First-principles data

Q: What does r2SCAN molecular dynamics give for one impact of a neutral 25 eV Xe atom on bare Mo(110) (incident along the normal, aimed at a point 0.1 Å from the highest Mo atom, on a line that passes 0.10 Å from Mo at the top and 1.47 Å from Mo 2.1 Å below the top, slab at 0 K, depths below the host's highest atom, negative above it) (remark: the total energy wasn't well conserved; one trajectory, not a mean)?
A: The gain in potential energy (at 1.3 fs) is -0.05 eV, the gain in potential energy (at 11.6 fs) is -0.08 eV, the gain in potential energy (at 22.3 fs) is -0.08 eV, the gain in potential energy (at 33 fs) is 0.41 eV, the gain in potential energy (at 44.2 fs) is 6.16 eV and the gain in potential energy (at 52.2 fs) is 12.04 eV.

Q: What does r2SCAN ΔSCF on r2SCAN+rVV10 geometries give for an N atom (bonded to C and Mo, and to 2 Ru of the surface) of intact adsorbed Mo(NtBu)2(NMe2)2 on O-precovered Ru(0001) (0.25 ML, hcp sites, 2×2) (coverage 0.57 per nm²) (remark: not checked against measurements)?
A: The core-level N 1s binding-energy shift (relative to N bonded to C and Mo in gaseous Mo(NtBu)2(NMe2)2, after adding the adsorbate-free surface's work function) is 0.56 eV, the initial-state part of the N 1s shift (relative to N bonded to C and Mo in gaseous Mo(NtBu)2(NMe2)2, after adding the adsorbate-free surface's work function) is 2.95 eV and the final-state (screening) part of the N 1s shift (relative to N bonded to C and Mo in gaseous Mo(NtBu)2(NMe2)2, after adding the adsorbate-free surface's work function) is -2.39 eV.

Task: estimate the ωB97M-V//r2SCAN+rVV10 result for the ligand transfer O* + SF4 → O-SF3* + F*, which hands F to a top Sc atom (originally bonded to 5 O) on bare bixbyite Sc2O3(111) (1.67 nm² cell) (remark: not checked against measurements).
Answer: adsorption energy before reaction (negative if bound) -0.88 eV

Task: estimate the harmonic transition-state theory on r2SCAN+rVV10//rev-vdW-DF2 result for TiCl* → Ti* + Cl* on Al-terminated Al3Ti(110) with 10.7 C/nm² precoverage (1.4 nm² cell) (remark: the same calculation in rev-vdW-DF2 missed its lab check on clean surfaces' barriers; the surface itself rearranges; an adsorbed state may be short-lived; the layer has a lower arrangement that the search missed; may include a further rebuilding of the surface).
Answer: log10 of the forward rate constant in s⁻¹ (200 °C) 9.4, log10 of the forward rate constant in s⁻¹ (300 °C) 10.0 and log10 of the forward rate constant in s⁻¹ (400 °C) 10.3

Q: What does PBE0-D3(BJ)/SMD//B3LYP-D4 give for Si-O hydrolysis of SiF3-OHf(OH)3(aq) by H2O (Hf silicate cluster) (3 further explicit waters, in pure water, associative path) (remark: this method missed its lab check; includes the metal's uptake of water; the metal may hold too few waters; forms with a further bridge, which can be much lower, were left out)?
A: The Gibbs energy of the third intermediate relative to the separated reactants (adduct, 25 °C) is -13.2 kJ/mol, the Gibbs energy of the fourth intermediate relative to the separated reactants (adduct, 25 °C) is -4.8 kJ/mol, the Gibbs energy of the fifth transition state relative to the separated reactants (Si-O breaks, 25 °C) is 9.0 kJ/mol and the Gibbs energy of the product complex relative to the separated reactants (25 °C) is -32.3 kJ/mol.

Q: What does r2SCAN with half a core hole give for an O atom (neighbours Ga at 1.86 Å (which has 4 O), Ga at 1.90 Å (4 O), Zn at 2.08 Å (4 O), Zn at 2.11 Å (4 O)) in non-crystalline Ga-Zn oxide of metal composition Ga:Zn = 2:1 (defect-free, quenched sample 2, 1 eV broadening, energy scale calibrated to ZnO's measured peak) (remark: not checked against measurements; a learned potential made the glass)?
A: The peak cross-section of the O K-edge absorption (1st of 3 peaks) is 1.25 Mb, the peak cross-section of the O K-edge absorption (2nd of 3 peaks) is 1.23 Mb and the peak cross-section of the O K-edge absorption (3rd of 3 peaks) is 0.81 Mb.

Task: estimate the PBE0-D3(BJ)/SMD//B3LYP-D4 result for the H3PO4-promoted hydrolytic cleavage of the SiF2-NH bond (Si–N) in cyclic SiF2NH(SiH2NH)2 (a cluster model for silicon nitride) in water (3 further explicit waters, etchant at 1 mol/L, associative path) (remark: this method missed its lab check).
Answer: Gibbs energy of the seventh intermediate relative to the separated reactants (adduct, 25 °C) 21.6 kJ/mol, Gibbs energy of the seventh transition state relative to the separated reactants (Si-N breaks, 25 °C) 28.0 kJ/mol and Gibbs energy of the product complex relative to the separated reactants (25 °C) -32.9 kJ/mol

Q: What does r2SCAN ΔSCF on r2SCAN+rVV10 geometries give for a W atom (bonded to 6 F, and to F of the surface) of intact adsorbed WF6 on partially F-terminated AlN(0001) (three F to every four top Al atoms) (coverage 1.00 per nm²) (remark: not checked against measurements; the slab has an unscreened polarization field; a bond of the surface opens; less sure for a transition metal in a compound)?
A: The initial-state part of the W 4f7/2 shift (relative to W bonded to 6 F in gaseous WF6) is 1.40 eV.

Q: What does DD-PBE0 on HSE06 geometries give for Ge on P's site in zinc-blende InP (space group F-43m) (charge 0, spin 1/2, about C1 symmetry) (remark: sensitive to the k-mesh)?
A: The net spin on all the Ge atoms is 0.27 electrons, the net spin on all the In atoms is 0.17 electrons and the net spin on all the P atoms is 0.56 electrons.

Q: What does DFT (r2SCAN) give for Be incorporated on the Al sublattice (Be_Al) in Al3Sc (space group Pm-3m) (rich limits set by the pure elements or spontaneous vacancies, ignoring other compounds) (remark: not checked against measurements)?
A: The solution energy (Al-rich, Be from bulk Be) is 0.72 eV and the solution energy (Sc-rich, Be from bulk Be) is 0.06 eV.

Q: What does optB88-vdW//rev-vdW-DF2 give for Rh(CH2CHCH2)(CH2CHCH) adsorbed on the mixed aluminum/rhodium-terminated (110) face of RhAl already carrying 11.9 aluminum adatoms per square nanometer (1.01 nm² cell) (remark: the same calculation in rev-vdW-DF2 missed its lab check on clean surfaces)?
A: The formation energy (against Rh(s), CH4(g) and H2(g)) is 4.65 eV and the change in adsorption energy from the clean surface (positive if weaker) is -0.39 eV.

Q: What does DFT (r2SCAN) give for an O atom (bonded to 1 In and 2 Ga; 3.49 Å from the defect) at an O vacancy (charge 0; the missing O was bonded to 3 Ga; nearest metals Ga at 1.4 Å, Ga at 1.7 Å, Ga at 2.4 Å, Ga at 3.5 Å and In at 3.6 Å) in a-InGaZnO (In:Ga:Zn = 1:4:1) (remark: such values missed their lab check; a learned potential made the glass)?
A: The quadrupole coupling C_Q of ¹⁷O is 3.98 MHz and the field-gradient asymmetry η is 0.73.

Task: estimate the r2SCAN+rVV10 result for the reaction Al(CH3)3(g) → Al(CH3)2* + CH3* (dissociative adsorption; Al(CH3)2 goes to the Sb atom and CH3 to the Ga atom) at two bonded surface atoms (bare Ga and bare Sb) on clean (110) face of GaSb (1.58 nm² cell).
Answer: length of the new Al-Sb bond in the product 2.65 Å and length of the new C-Ga bond in the product 1.98 Å

Task: estimate the DFT-PBEsol result for the band of the bend of NH bonded to Mo and N (the lower in wavenumber of 2 such; one mode per cell) at the reacting site after the step O-MoCl4* + N2H4 → O-MoCl3(NHNH2)* + HCl (earlier: MoCl5 binds at O-H and loses Cl as HCl) on alpha-cristobalite SiO2 (101) surface carrying 4.9 × 10¹⁴ single silanols/cm² (1.6 nm² cell) (remark: not checked against measurements; the product may have lower forms).
Answer: infrared intensity (per cell, field normal to the surface) 26 km/mol

Q: What does ωB97M-V/SMD//B3LYP-D4 give for the second intermediate in the aqueous cleavage of the Si-O bond of SiF3-OHf(OH)3 (a cluster model of a silicate of Hf) by H3PO4 (3 further explicit waters, etchant at 1 mol/L, associative path; at this point: adduct)?
A: The Si-O Wiberg bond order (bond to the leaving group) is 0.51, the intrinsic atomic orbital charge on the central Si is 2.03 e and the intrinsic atomic orbital charge on the leaving O is -0.83 e.

Task: estimate the hybrid DFT (HSE06) result for Nb incorporated on the Si sublattice (Nb_Si) in hafnon (HfSiO4) (remark: a further charge may be stable; the carriers may be the host's own; a charge may not be stable; this method missed its lab check).
Answer: lowest stable charge -5 e

Task: estimate the HSE06 on r2SCAN geometries result for a Ga atom (bonded to 4 O; 2.91 Å from the defect) at interstitial H (charge -1; as H on metal; nearest metals Ga at 1.5 Å, In at 2.5 Å, Ga at 2.8 Å, Ga at 2.9 Å and Ga at 3.2 Å) in non-crystalline In-Ga oxide of metal composition In:Ga = 1:5 (remark: such values missed their lab check; a learned potential made the glass; usually not the lowest form at this charge).
Answer: quadrupole coupling C_Q of ⁷¹Ga 20.6 MHz

Q: What does HSE06 ΔSCF on r2SCAN+rVV10 geometries give for a C atom (in C5H8N2; bonded to 3 H and N; one of 2 alike) of reacted 1,3-dimethylimidazol-2-ylidene (turned into C5H8N2O (with O from the slab, with no bond to the surface)) on clean (111) surface of Cu2O (coverage 0.81 per nm²) (remark: not checked against measurements; another termination may be more stable; the surface is metastable, as it has a lower form; includes a rearrangement of the slab; other products may be lower)?
A: The core-level C 1s binding-energy shift (relative to C bonded to 3 H and N in gaseous IMe) is 0.02 eV.

Q: What does DFT (r2SCAN) give for a La–vacancy defect pair (La_Zr–V_O) in ordered Hf0.5Zr0.5O2 (space group Pc) (an ordered alloy, in its lowest form at each charge) (remark: not checked against measurements)?
A: The relaxation volume (charge -1, Fermi level at the valence band top) is 9.2 Å³, the relaxation volume (charge -1, Fermi level at the conduction band bottom) is 7.1 Å³, the slope of the formation energy with tensile biaxial strain in the (001) plane (charge -1, Fermi level at the valence band top) is -156 meV/% and the slope of the formation energy with tensile strain under uniaxial stress along [100] (charge -1, Fermi level at the valence band top) is -17 meV/%.

Task: estimate the transition-state theory on r2SCAN+rVV10 result for a single Co adatom on Cu(111) with Ir in a quarter of its top layer (remark: not checked against measurements; the added element's arrangement is assumed).
Answer: rate per path of hopping in the easiest direction (25 °C) 11000 s⁻¹, rate per path of hopping in the easiest direction (100 °C) 540000 s⁻¹, rate per path of hopping in the easiest direction (250 °C) 4.5e+07 s⁻¹ and rate per path of hopping in the easiest direction (400 °C) 5.3e+08 s⁻¹

Task: estimate the DFT (r2SCAN) result for a Zn atom (bonded to 4 O; 3.09 Å from the defect) at an O vacancy holding one H (charge +1; as H on metal; the missing O was bonded to 2 Ga and 1 Zn; nearest metals Ga at 1.8 Å, Zn at 2.2 Å, Ga at 2.9 Å, Zn at 3.1 Å and Zn at 3.2 Å) in amorphous In-Ga-Zn oxide (In:Ga:Zn = 1:1:2) (remark: not checked against measurements; a learned potential made the glass; includes a lasting rearrangement of the glass; without the cell's charged background, about 0.2 eV higher per unit of positive charge; with the core hole its sign may differ).
Answer: initial-state Zn 1s binding-energy shift (relative to its element's mean in the defect-free film) -0.01 eV and initial-state Zn 1s binding-energy shift (relative to the same atom without the defect) 0.11 eV

Q: What does DFT (r2SCAN) give for an O atom (bonded to 3 Ga; 3.96 Å from the defect) at interstitial H (charge -1; as H on metal; nearest metals Ga at 1.6 Å, Ga at 2.5 Å, Ga at 3.0 Å, Ga at 3.2 Å and Ga at 3.3 Å) in Ga2O3 with an amorphous structure (remark: not checked against measurements; a learned potential made the glass; usually not the lowest form at this charge; includes a lasting rearrangement of the glass; without the cell's charged background, about 0.2 eV higher per unit of positive charge; with the core hole its sign may differ)?
A: The initial-state O 1s binding-energy shift (relative to its element's mean in the defect-free film) is 0.06 eV and the initial-state O 1s binding-energy shift (relative to the same atom without the defect) is -0.41 eV.

Q: What does DFT (r2SCAN) give for an O atom (bonded to 1 In and 2 Ga; 2.48 Å from the defect) at an O vacancy (charge 0; the missing O was bonded to 3 In and 1 Ga; nearest metals In at 1.7 Å, Ga at 1.8 Å, In at 2.2 Å, In at 2.6 Å and Ga at 3.0 Å) in non-crystalline In-Ga oxide of metal composition In:Ga = 1:1 (remark: such values missed their lab check; a learned potential made the glass)?
A: The quadrupole coupling C_Q of ¹⁷O is 5.76 MHz and the field-gradient asymmetry η is 0.25.

Q: What does transition-state theory on r2SCAN+rVV10 give for a single Co adatom at an A step (with a square microfacet) of Os(0001) (remark: this method missed its lab check on barriers)?
A: The rate per path of hopping on the terrace (25 °C) is 2.8e+08 s⁻¹, the rate per path of hopping on the terrace (100 °C) is 1.8e+09 s⁻¹, the rate per path of hopping on the terrace (250 °C) is 1.5e+10 s⁻¹ and the rate per path of hopping on the terrace (400 °C) is 5e+10 s⁻¹.

Q: What does DFT-PBEsol give for the solute element Ag at the (111)-oriented free surface of Co (space group Fm-3m) (unreconstructed, with the B step (close-packed, with a triangular microfacet), on the vicinal (332) surface with terraces 11.3 Å wide, one Ag per 7.3 Å of step) (remark: the same calculation in r2SCAN+rVV10 missed its lab check)?
A: The binding energy to the step (from its best terrace site to its best step site, positive if it gathers at steps) is 0.50 eV, the change in the step energy per length (on moving the Ag from the terrace to the step) is -68 meV/Å, the log10 of the ratio of its best step site's occupancy to its best terrace site's (dilute Boltzmann estimate at 25 °C) is 8.4, the log10 of the ratio of its best step site's occupancy to its best terrace site's (dilute Boltzmann estimate at 200 °C) is 5.3 and the log10 of the ratio of its best step site's occupancy to its best terrace site's (dilute Boltzmann estimate at 400 °C) is 3.7.

Q: What does r2SCAN+rVV10//rev-vdW-DF2 give for the reaction Cu(CH3)* + H* → Cu* + CH4* on Al/Cu-terminated θ-CuAl2(101) (remark: the same calculation in rev-vdW-DF2 missed its lab check)?
A: The activation barrier from the separately adsorbed reactants is 1.40 eV.

Q: What does r2SCAN+rVV10//rev-vdW-DF2 give for the reaction CHCCHCCH* → CHCCHCC* + H* on Ir(100) (remark: the same calculation in rev-vdW-DF2 missed its lab check)?
A: The activation barrier from the adsorbed reactant is 0.96 eV.

Q: What does HSE06 on r2SCAN geometries give for an O atom (bonded to 1 In and 2 Ga; 3.86 Å from the defect) at interstitial H (charge -1; as H on metal; nearest metals Ga at 1.8 Å, In at 1.9 Å, Ga at 3.1 Å, Ga at 3.3 Å and Ga at 3.3 Å) in amorphous In-Ga-Zn oxide (In:Ga:Zn = 1:3:2) (remark: such values missed their lab check; a learned potential made the glass; usually not the lowest form at this charge; includes a lasting rearrangement of the glass)?
A: The quadrupole coupling C_Q of ¹⁷O is 5.38 MHz.

Q: What does HSE06 on r2SCAN geometries give for Zn2SnO4 (P4122) with 12.5% of the Sn sites occupied by Sb (1.5×10²¹ cm⁻³) (periodic array of neutral dopants, at the undoped r2SCAN lattice, no spin-orbit coupling) (remark: not checked against measurements; the Fermi level is uncertain)?
A: The Fermi level above the conduction band edge is 1.408 eV.

Task: estimate the r2SCAN+rVV10//rev-vdW-DF2 result for the reaction Si3H8* → SiH3SiH2SiH2* + H* on Si-terminated Mo3Si(110) precovered with 8.9 Si per nm² (1.35 nm² cell) (remark: the same calculation in rev-vdW-DF2 missed its lab check on clean surfaces' barriers; it binds differently on the clean surface).
Answer: energy of the transition state less that on the clean surface, both relative to the gas 1.89 eV

Task: estimate the RPBE result for F migration by the vacancy mechanism in rock-salt ZrN (space group Fm-3m) (path: the lowest for long-range travel, on N's site, paired with a vacancy of N) (remark: not checked against measurements).
Answer: lowest principal value of the saddle's elastic dipole less the ground state's orientation average (positive if it expands the crystal) 3.9 eV, middle principal value of the saddle's elastic dipole less the ground state's orientation average (positive if it expands the crystal) 9.0 eV and highest principal value of the saddle's elastic dipole less the ground state's orientation average (positive if it expands the crystal) 16.8 eV

Q: What does RPBE give for the Σ3 (111)[1-10] symmetric tilt CSL boundary in CsCl-type IrAl with Ir substituted by Si (one solute atom per 0.62 nm²) (remark: not checked against measurements; the fracture surfaces are metastable)?
A: The Rice-Wang change in the work of separation per solute atom (negative if embrittling) (solute left where the cleavage finds it) is -1.19 eV.